{"formula": "tetragonal ZnPtC4N4", "sg": "P42/mcm, no. 132", "xc": "r²SCAN", "lattice vibrational free energy at 50 K [meV atom⁻¹]": 103, "lattice vibrational free energy at 100 K [meV atom⁻¹]": 100, "lattice vibrational free energy at 200 K [meV atom⁻¹]": 87, "lattice vibrational free energy at 298 K [meV atom⁻¹]": 67, "lattice vibrational free energy at 600 K [meV atom⁻¹]": -27, "lattice vibrational free energy at 1000 K [meV atom⁻¹]": -201}
{"formula": "NaBaBi", "sg": "P-62m", "xc": "r²SCAN+rVV10", "lattice vibrational free energy at 50 K [meV atom⁻¹]": 15, "lattice vibrational free energy at 100 K [meV atom⁻¹]": 7, "lattice vibrational free energy at 200 K [meV atom⁻¹]": -25, "lattice vibrational free energy at 298 K [meV atom⁻¹]": -69, "lattice vibrational free energy at 600 K [meV atom⁻¹]": -249, "lattice vibrational free energy at 1000 K [meV atom⁻¹]": -548}
{"formula": "cubic Pd17Se15", "sg": "Pm-3m, no. 221", "xc": "r²SCAN", "lattice vibrational free energy at 50 K [meV atom⁻¹]": 27, "lattice vibrational free energy at 100 K [meV atom⁻¹]": 22, "lattice vibrational free energy at 200 K [meV atom⁻¹]": 0.0, "lattice vibrational free energy at 298 K [meV atom⁻¹]": -33, "lattice vibrational free energy at 600 K [meV atom⁻¹]": -178, "lattice vibrational free energy at 1000 K [meV atom⁻¹]": -430}
{"formula": "trigonal Ta2Ni2Mg2O9", "sg": "P-3c1, no. 165", "xc": "r²SCAN+U", "lattice vibrational free energy at 50 K [meV atom⁻¹]": 70, "lattice vibrational free energy at 100 K [meV atom⁻¹]": 68, "lattice vibrational free energy at 200 K [meV atom⁻¹]": 61, "lattice vibrational free energy at 298 K [meV atom⁻¹]": 46, "lattice vibrational free energy at 600 K [meV atom⁻¹]": -34, "lattice vibrational free energy at 1000 K [meV atom⁻¹]": -195}
{"formula": "monoclinic Cr3KS5", "sg": "C2/m, no. 12", "xc": "r²SCAN", "lattice vibrational free energy at 50 K [meV atom⁻¹]": 43, "lattice vibrational free energy at 100 K [meV atom⁻¹]": 41, "lattice vibrational free energy at 200 K [meV atom⁻¹]": 29, "lattice vibrational free energy at 298 K [meV atom⁻¹]": 7, "lattice vibrational free energy at 600 K [meV atom⁻¹]": -101, "lattice vibrational free energy at 1000 K [meV atom⁻¹]": -303}
{"formula": "wurtzite-stannite ZnAg2SiS4", "xc": "r²SCAN", "lattice vibrational free energy at 50 K [meV atom⁻¹]": 39, "lattice vibrational free energy at 100 K [meV atom⁻¹]": 34, "lattice vibrational free energy at 200 K [meV atom⁻¹]": 15, "lattice vibrational free energy at 298 K [meV atom⁻¹]": -15, "lattice vibrational free energy at 600 K [meV atom⁻¹]": -146, "lattice vibrational free energy at 1000 K [meV atom⁻¹]": -377}
{"formula": "triclinic Li2Rb2SiO4", "sg": "P-1, no. 2", "xc": "r²SCAN", "lattice vibrational free energy at 50 K [meV atom⁻¹]": 70, "lattice vibrational free energy at 100 K [meV atom⁻¹]": 67, "lattice vibrational free energy at 200 K [meV atom⁻¹]": 55, "lattice vibrational free energy at 298 K [meV atom⁻¹]": 36, "lattice vibrational free energy at 600 K [meV atom⁻¹]": -58, "lattice vibrational free energy at 1000 K [meV atom⁻¹]": -237}
{"formula": "orthorhombic CdBaS2", "sg": "Pnma, no. 62", "xc": "r²SCAN+rVV10", "lattice vibrational free energy at 50 K [meV atom⁻¹]": 26, "lattice vibrational free energy at 100 K [meV atom⁻¹]": 20, "lattice vibrational free energy at 200 K [meV atom⁻¹]": -4, "lattice vibrational free energy at 298 K [meV atom⁻¹]": -39, "lattice vibrational free energy at 600 K [meV atom⁻¹]": -190, "lattice vibrational free energy at 1000 K [meV atom⁻¹]": -450}
{"formula": "PdGa", "sg": "P213", "xc": "r²SCAN", "lattice vibrational free energy at 50 K [meV atom⁻¹]": 26, "lattice vibrational free energy at 100 K [meV atom⁻¹]": 22, "lattice vibrational free energy at 200 K [meV atom⁻¹]": 0.0, "lattice vibrational free energy at 298 K [meV atom⁻¹]": -32, "lattice vibrational free energy at 600 K [meV atom⁻¹]": -176, "lattice vibrational free energy at 1000 K [meV atom⁻¹]": -426}
{"formula": "gamma-CuTi-type AgZr", "xc": "r²SCAN", "lattice vibrational free energy at 50 K [meV atom⁻¹]": 24, "lattice vibrational free energy at 100 K [meV atom⁻¹]": 19, "lattice vibrational free energy at 200 K [meV atom⁻¹]": -3, "lattice vibrational free energy at 298 K [meV atom⁻¹]": -38, "lattice vibrational free energy at 600 K [meV atom⁻¹]": -187, "lattice vibrational free energy at 1000 K [meV atom⁻¹]": -444}
{"formula": "monoclinic AlTeS3", "sg": "P21/c, no. 14", "xc": "r²SCAN+rVV10", "lattice vibrational free energy at 50 K [meV atom⁻¹]": 41, "lattice vibrational free energy at 100 K [meV atom⁻¹]": 37, "lattice vibrational free energy at 200 K [meV atom⁻¹]": 19, "lattice vibrational free energy at 298 K [meV atom⁻¹]": -9, "lattice vibrational free energy at 600 K [meV atom⁻¹]": -134, "lattice vibrational free energy at 1000 K [meV atom⁻¹]": -359}
{"formula": "Sr6ScCr(BO3)6", "sg": "R-3", "xc": "r²SCAN+U", "lattice vibrational free energy at 50 K [meV atom⁻¹]": 89, "lattice vibrational free energy at 100 K [meV atom⁻¹]": 88, "lattice vibrational free energy at 200 K [meV atom⁻¹]": 80, "lattice vibrational free energy at 298 K [meV atom⁻¹]": 65, "lattice vibrational free energy at 600 K [meV atom⁻¹]": -13, "lattice vibrational free energy at 1000 K [meV atom⁻¹]": -167}
{"formula": "SrB2S4", "sg": "P21/c", "xc": "r²SCAN", "lattice vibrational free energy at 50 K [meV atom⁻¹]": 64, "lattice vibrational free energy at 100 K [meV atom⁻¹]": 62, "lattice vibrational free energy at 200 K [meV atom⁻¹]": 51, "lattice vibrational free energy at 298 K [meV atom⁻¹]": 32, "lattice vibrational free energy at 600 K [meV atom⁻¹]": -62, "lattice vibrational free energy at 1000 K [meV atom⁻¹]": -242}
{"formula": "orthorhombic Al3Fe3Mn2", "sg": "Immm, no. 71", "xc": "r²SCAN", "lattice vibrational free energy at 50 K [meV atom⁻¹]": 43, "lattice vibrational free energy at 100 K [meV atom⁻¹]": 42, "lattice vibrational free energy at 200 K [meV atom⁻¹]": 30, "lattice vibrational free energy at 298 K [meV atom⁻¹]": 8, "lattice vibrational free energy at 600 K [meV atom⁻¹]": -99, "lattice vibrational free energy at 1000 K [meV atom⁻¹]": -299}
{"formula": "trigonal IrTiBaO6", "sg": "P312, no. 149", "xc": "r²SCAN", "lattice vibrational free energy at 50 K [meV atom⁻¹]": 64, "lattice vibrational free energy at 100 K [meV atom⁻¹]": 61, "lattice vibrational free energy at 200 K [meV atom⁻¹]": 49, "lattice vibrational free energy at 298 K [meV atom⁻¹]": 30, "lattice vibrational free energy at 600 K [meV atom⁻¹]": -65, "lattice vibrational free energy at 1000 K [meV atom⁻¹]": -248}
{"formula": "BaSnV2O8", "sg": "P-3", "xc": "r²SCAN", "lattice vibrational free energy at 50 K [meV atom⁻¹]": 70, "lattice vibrational free energy at 100 K [meV atom⁻¹]": 68, "lattice vibrational free energy at 200 K [meV atom⁻¹]": 56, "lattice vibrational free energy at 298 K [meV atom⁻¹]": 36, "lattice vibrational free energy at 600 K [meV atom⁻¹]": -58, "lattice vibrational free energy at 1000 K [meV atom⁻¹]": -238}
{"formula": "orthorhombic Ti3O3N2", "sg": "Cmcm, no. 63", "xc": "r²SCAN", "lattice vibrational free energy at 50 K [meV atom⁻¹]": 76, "lattice vibrational free energy at 100 K [meV atom⁻¹]": 75, "lattice vibrational free energy at 200 K [meV atom⁻¹]": 69, "lattice vibrational free energy at 298 K [meV atom⁻¹]": 56, "lattice vibrational free energy at 600 K [meV atom⁻¹]": -17, "lattice vibrational free energy at 1000 K [meV atom⁻¹]": -169}
{"formula": "monoclinic SnMgLa2O6", "sg": "P21/c, no. 14", "xc": "r²SCAN", "lattice vibrational free energy at 50 K [meV atom⁻¹]": 59, "lattice vibrational free energy at 100 K [meV atom⁻¹]": 57, "lattice vibrational free energy at 200 K [meV atom⁻¹]": 47, "lattice vibrational free energy at 298 K [meV atom⁻¹]": 29, "lattice vibrational free energy at 600 K [meV atom⁻¹]": -64, "lattice vibrational free energy at 1000 K [meV atom⁻¹]": -244}
{"formula": "LaB2O4Cl", "sg": "P-1", "xc": "r²SCAN", "lattice vibrational free energy at 50 K [meV atom⁻¹]": 98, "lattice vibrational free energy at 100 K [meV atom⁻¹]": 96, "lattice vibrational free energy at 200 K [meV atom⁻¹]": 87, "lattice vibrational free energy at 298 K [meV atom⁻¹]": 71, "lattice vibrational free energy at 600 K [meV atom⁻¹]": -9, "lattice vibrational free energy at 1000 K [meV atom⁻¹]": -164}
{"formula": "rhombohedral perovskite CrLaO3", "xc": "r²SCAN+U", "lattice vibrational free energy at 50 K [meV atom⁻¹]": 63, "lattice vibrational free energy at 100 K [meV atom⁻¹]": 61, "lattice vibrational free energy at 200 K [meV atom⁻¹]": 51, "lattice vibrational free energy at 298 K [meV atom⁻¹]": 34, "lattice vibrational free energy at 600 K [meV atom⁻¹]": -55, "lattice vibrational free energy at 1000 K [meV atom⁻¹]": -230}
{"formula": "triclinic V4Co3CaO12", "sg": "P1, no. 1", "xc": "r²SCAN+U", "lattice vibrational free energy at 50 K [meV atom⁻¹]": 66, "lattice vibrational free energy at 100 K [meV atom⁻¹]": 64, "lattice vibrational free energy at 200 K [meV atom⁻¹]": 56, "lattice vibrational free energy at 298 K [meV atom⁻¹]": 40, "lattice vibrational free energy at 600 K [meV atom⁻¹]": -44, "lattice vibrational free energy at 1000 K [meV atom⁻¹]": -211}
{"formula": "monoclinic Be2KB3O7", "sg": "C2/c, no. 15", "xc": "r²SCAN", "lattice vibrational free energy at 50 K [meV atom⁻¹]": 116, "lattice vibrational free energy at 100 K [meV atom⁻¹]": 115, "lattice vibrational free energy at 200 K [meV atom⁻¹]": 109, "lattice vibrational free energy at 298 K [meV atom⁻¹]": 98, "lattice vibrational free energy at 600 K [meV atom⁻¹]": 38, "lattice vibrational free energy at 1000 K [meV atom⁻¹]": -90}
{"formula": "trigonal PbBAsO5", "sg": "P31, no. 144", "xc": "r²SCAN", "lattice vibrational free energy at 50 K [meV atom⁻¹]": 83, "lattice vibrational free energy at 100 K [meV atom⁻¹]": 81, "lattice vibrational free energy at 200 K [meV atom⁻¹]": 69, "lattice vibrational free energy at 298 K [meV atom⁻¹]": 52, "lattice vibrational free energy at 600 K [meV atom⁻¹]": -35, "lattice vibrational free energy at 1000 K [meV atom⁻¹]": -203}
{"formula": "monoclinic CuBSe2", "sg": "C2/m, no. 12", "xc": "r²SCAN", "lattice vibrational free energy at 50 K [meV atom⁻¹]": 48, "lattice vibrational free energy at 100 K [meV atom⁻¹]": 44, "lattice vibrational free energy at 200 K [meV atom⁻¹]": 26, "lattice vibrational free energy at 298 K [meV atom⁻¹]": -1, "lattice vibrational free energy at 600 K [meV atom⁻¹]": -123, "lattice vibrational free energy at 1000 K [meV atom⁻¹]": -342}
{"formula": "tetragonal Mo2LaRbO8", "sg": "P4/nnc, no. 126", "xc": "r²SCAN", "lattice vibrational free energy at 50 K [meV atom⁻¹]": 64, "lattice vibrational free energy at 100 K [meV atom⁻¹]": 61, "lattice vibrational free energy at 200 K [meV atom⁻¹]": 47, "lattice vibrational free energy at 298 K [meV atom⁻¹]": 26, "lattice vibrational free energy at 600 K [meV atom⁻¹]": -77, "lattice vibrational free energy at 1000 K [meV atom⁻¹]": -268}
{"formula": "Sc2TeO6", "sg": "P321", "xc": "r²SCAN", "lattice vibrational free energy at 50 K [meV atom⁻¹]": 74, "lattice vibrational free energy at 100 K [meV atom⁻¹]": 73, "lattice vibrational free energy at 200 K [meV atom⁻¹]": 66, "lattice vibrational free energy at 298 K [meV atom⁻¹]": 53, "lattice vibrational free energy at 600 K [meV atom⁻¹]": -23, "lattice vibrational free energy at 1000 K [meV atom⁻¹]": -178}
{"formula": "trigonal PtCaTeO6", "sg": "P312, no. 149", "xc": "r²SCAN", "lattice vibrational free energy at 50 K [meV atom⁻¹]": 73, "lattice vibrational free energy at 100 K [meV atom⁻¹]": 72, "lattice vibrational free energy at 200 K [meV atom⁻¹]": 64, "lattice vibrational free energy at 298 K [meV atom⁻¹]": 49, "lattice vibrational free energy at 600 K [meV atom⁻¹]": -30, "lattice vibrational free energy at 1000 K [meV atom⁻¹]": -190}
{"formula": "Cu3(AsO4)2", "sg": "P-1", "xc": "r²SCAN", "lattice vibrational free energy at 50 K [meV atom⁻¹]": 71, "lattice vibrational free energy at 100 K [meV atom⁻¹]": 70, "lattice vibrational free energy at 200 K [meV atom⁻¹]": 60, "lattice vibrational free energy at 298 K [meV atom⁻¹]": 43, "lattice vibrational free energy at 600 K [meV atom⁻¹]": -44, "lattice vibrational free energy at 1000 K [meV atom⁻¹]": -213}
{"formula": "monoclinic Ni3Ag4Sb2O10", "sg": "C2/m, no. 12", "xc": "r²SCAN+U", "lattice vibrational free energy at 50 K [meV atom⁻¹]": 61, "lattice vibrational free energy at 100 K [meV atom⁻¹]": 59, "lattice vibrational free energy at 200 K [meV atom⁻¹]": 47, "lattice vibrational free energy at 298 K [meV atom⁻¹]": 28, "lattice vibrational free energy at 600 K [meV atom⁻¹]": -67, "lattice vibrational free energy at 1000 K [meV atom⁻¹]": -250}
{"formula": "CuScOS", "sg": "R-3m", "xc": "r²SCAN", "lattice vibrational free energy at 50 K [meV atom⁻¹]": 48, "lattice vibrational free energy at 100 K [meV atom⁻¹]": 46, "lattice vibrational free energy at 200 K [meV atom⁻¹]": 33, "lattice vibrational free energy at 298 K [meV atom⁻¹]": 11, "lattice vibrational free energy at 600 K [meV atom⁻¹]": -96, "lattice vibrational free energy at 1000 K [meV atom⁻¹]": -295}
{"formula": "monoclinic PtMnAsO6", "sg": "C2/c, no. 15", "xc": "r²SCAN+U", "lattice vibrational free energy at 50 K [meV atom⁻¹]": 76, "lattice vibrational free energy at 100 K [meV atom⁻¹]": 76, "lattice vibrational free energy at 200 K [meV atom⁻¹]": 69, "lattice vibrational free energy at 298 K [meV atom⁻¹]": 56, "lattice vibrational free energy at 600 K [meV atom⁻¹]": -17, "lattice vibrational free energy at 1000 K [meV atom⁻¹]": -168}
{"formula": "orthorhombic Cr2SrO4", "sg": "Pmmn, no. 59", "xc": "r²SCAN+U", "lattice vibrational free energy at 50 K [meV atom⁻¹]": 70, "lattice vibrational free energy at 100 K [meV atom⁻¹]": 69, "lattice vibrational free energy at 200 K [meV atom⁻¹]": 62, "lattice vibrational free energy at 298 K [meV atom⁻¹]": 48, "lattice vibrational free energy at 600 K [meV atom⁻¹]": -30, "lattice vibrational free energy at 1000 K [meV atom⁻¹]": -189}